Computed values

compound & symmetry & system & functional & remark & result & lab value \\
\hline
rutile SnO2 & P42/mnm & +4.5% biaxial strain in the (001) plane, other dimensions held & HSE06@PBE & - & calculated band gap 1.95 eV & unstrained SnO2 (rutile, P42/mnm): band gap = 3.7 eV (0 K) \\
CaCuO2 & P4/mmm & at 10 GPa & DFT (PBEsol) & - & change in volume -6.753 % & - \\
YGa2 & P6/mmm & -2.25% biaxial strain in the (11-20) plane & DFT (LDA) & doubtful: the average over energy may be far from the value at the Fermi level itself, and can even change the other way & density of states within about 0.2 eV of the Fermi level 0.427 states/eV per atom & - \\
Li2CN2 & I4/mmm & +2% uniaxial strain along [001], other dimensions held & DFT (PBE) & - & hole mass (harmonic mean over directions) 1.202 m_e; energy relative to the unstrained cell 1.563 meV/atom; uniaxial stress, positive in tension 2.623 GPa & - \\
Na2Te & Fm-3m & - & PBEsol+D3(BJ) & without LO-TO splitting & highest zone-center phonon frequency 167 cm-1 & - \\
NaCl-type ScS & - & +3% biaxial strain in the (111) plane, other dimensions held & DFT (r2SCAN) & - & resistivity times mean free path, ρλ (in the basal plane) 9.170 10⁻¹⁶ Ω m²; resistivity times mean free path, ρλ (along c) 9.201 10⁻¹⁶ Ω m²; energy relative to the unstrained cell 22.51 meV/atom; mean in-plane stress, positive in tension 6.296 GPa & - \\
ZnAlInSe4 & I-4 & - & DFT (PBEsol) & - & hole mass (harmonic mean over directions) 0.305 m_e; shear modulus (Hill average) 21.46 GPa; Young's modulus (Hill average) 54.37 GPa; elastic constant C11 57.09 GPa; elastic constant C12 34.99 GPa; elastic constant C13 27.51 GPa & - \\
zinc-blende BAs & - & -2.4% biaxial strain in the (111) plane & hybrid DFT (HSE06) & - & calculated smallest direct gap 3.718 eV & unstrained BAs (F-43m): smallest direct gap = 4.12 eV (298 K, ellipsometry) \\
zinc-blende BeS & F-43m & +0.5% uniaxial strain along [110] & rSCAN & - & energy relative to the unstrained cell 0.177 meV/atom; uniaxial stress, positive in tension 0.872 GPa & - \\
InP & - & - & DFT (PBEsol) & - & Poisson's ratio (Hill average) 0.292; longitudinal speed of sound in a polycrystal 4.777 km/s; transverse speed of sound in a polycrystal 2.591 km/s; elastic Debye temperature 292.8 K & Poisson's ratio = 0.37 (zincblende, single crystal, 300 K, stress and strain within (111) plane, derived from measured elastic constants, ultrasound velocity), longitudinal speed of sound = 5.13 km/s (zincblende, 300 K), transverse speed of sound = 3.08 km/s, Debye temperature = 321 K (zincblende, 300 K) \\
CsCl-type ScAg & - & +1% uniaxial strain along [001] & DFT (PBEsol) & - & density 6.555 g/cm³; mean distance to the nearest neighbour 2.930 Å; shortest distance from Sc to its first shell of neighbours 2.930 Å; longest distance from Sc to its first shell of neighbours 2.930 Å; mean transverse strain -0.441 % & - \\
AlBNP & P3m1 & at 8 GPa & DFT (PBEsol) & - & change in volume -4.181 % & - \\
zinc-blende ZnO & - & at 3 GPa & DFT (PBE) & - & mean electron effective mass 0.13 m_e & ZnO (wurtzite, P63mc) at ambient pressure: electron mass = 0.24 m_e \\
K4ZnAs2 & R-3m & +1% biaxial strain in the (0001) plane & DFT (PBEsol) & - & energy relative to the unstrained cell 0.705 meV/atom; mean in-plane stress, positive in tension 0.356 GPa & - \\
B1 CaSe & - & -1% biaxial strain in the (001) plane & DFT (PBE) & doubtful & mean electron effective mass 0.38 m_e & - \\
AgPb & P4/mmm & - & TPSS & - & volume 23.4 Å³/atom & - \\